DFT results

lanthanum molybdenum manganese silicide (LaMoMnSi₂) (space group #119) by r2SCAN meta-GGA -> reflectance (450 nm) 49 %, reflectance (550 nm) 49 %, reflectance (633 nm) 52 %, reflectance (650 nm) 52 %
intermetallic Sc₄Ni₂PtZn (space group #166) by r2SCAN meta-GGA -> permittivity at 633 nm (ε1) -1.2, permittivity at 633 nm (ε2) 9.2